tetragonal neodymium cobalt silicide NdCoSi<sub>3</sub> (I4mm, no. 107); DFT (r2SCAN); E<sub>f</sub> -0.56 eV atom⁻¹